formula; space group; case; theory; remark; result
Y₂Sc₂Se₃S; Pm, no. 6; -; PBEsol; -; "density of states within about 0.4 eV of the Fermi level 0.381 states/eV per atom; shear modulus (Hill average) 54.63 GPa; Young's modulus (Hill average) 136.7 GPa; highest zone-centre vibration of the computed cell 334.7 cm⁻¹; energy of mixing from YScSe2 and YScS2 in the R3m structure -16.75 meV/atom; Poisson's ratio (Hill average) 0.251"
W₂IrRh₅; Amm2, no. 38; -; PBEsol; -; "density of states within about 0.4 eV of the Fermi level 0.682 states/eV per atom; shear modulus (Hill average) 167.5 GPa; Young's modulus (Hill average) 430.2 GPa; highest zone-centre vibration of the computed cell 250.5 cm⁻¹; energy of mixing from WIr3 and WRh3 in the P63/mmc structure -5.742 meV/atom; Poisson's ratio (Hill average) 0.284"
HfTi₂V₆Mn₃; Immm, no. 71; -; LDA (VWN); -; density of states within about 0.4 eV of the Fermi level 1.054 states/eV per atom
TiSe₃; P2₁/m, no. 11; -; rVV10; -; "density of states within about 0.4 eV of the Fermi level 0.231 states/eV per atom; shear modulus (Hill average) 16.83 GPa; Young's modulus (Hill average) 43.47 GPa; Poisson's ratio (Hill average) 0.291"
SrAlO₃; Pm-3m, no. 221; -; TPSS; -; density of states within about 0.4 eV of the Fermi level 0.719 states/eV per atom
Sc₂Au₂ZnCu; I4/mmm, no. 139; -; r²SCAN; -; density of states within about 0.4 eV of the Fermi level 0.282 states/eV per atom
Sr₃FeNb₂O₉; P-3m1, no. 164; -; r²SCAN; -; "density of states within about 0.4 eV of the Fermi level 0.158 states/eV per atom; spin polarisation near the Fermi level -95.97 %; shear modulus (Hill average) 76.02 GPa; Young's modulus (Hill average) 197.8 GPa; elastic constant C11 267.7 GPa; elastic constant C12 107.3 GPa"
IrCoGe₄; P4/mmm, no. 123; -; LDA; -; density of states within about 0.4 eV of the Fermi level 0.444 states/eV per atom
La₂Ni₈PtSi; Immm, no. 71; -; r²SCAN; -; density of states within about 0.4 eV of the Fermi level 0.788 states/eV per atom
Ta₂CO; P4/mmm, no. 123; -; PBEsol; -; "density of states within about 0.4 eV of the Fermi level 0.469 states/eV per atom; highest zone-centre vibration of the computed cell 581.7 cm⁻¹"
ScTi; P-6m2, no. 187; 1/1 superlattice; r²SCAN; -; "density of states within about 0.4 eV of the Fermi level 1.306 states/eV per atom; Drude plasma energy (mean over directions) 3.442 eV; Drude plasma energy (in the basal plane) 3.313 eV; Drude plasma energy (along c) 3.686 eV; resistivity times mean free path, ρλ (mean over directions) 11.05 10⁻¹⁶ Ω m²; resistivity times mean free path, ρλ (in the basal plane) 12.65 10⁻¹⁶ Ω m²"
Ti₆LiZn₂Sn₃; C2/m, no. 12; -; SG4; -; "density of states within about 0.4 eV of the Fermi level 0.891 states/eV per atom; energy of mixing from Ti2ZnSn and Ti2LiSn in the P4/mmm structure -5.162 meV/atom"
Cd3Sn3Se5Te; P3m1; on the lattice of Cd3Zn3Se5Te; TASK; -; density of states within about 0.4 eV of the Fermi level 0.234 states/eV per atom
Mg₆IrRh₂Cu₃; C2/m, no. 12; -; r²SCAN; -; density of states within about 0.4 eV of the Fermi level 0.319 states/eV per atom
CoNb; P4/mmm; -; PBEsol; -; "density of states within about 0.4 eV of the Fermi level 1.107 states/eV per atom; highest zone-centre vibration of the computed cell 278.7 cm⁻¹"
Ga₅AlN₄Sb₂; P3m1, no. 156; -; LDA; doubtful; density of states within about 0.4 eV of the Fermi level 0.226 states/eV per atom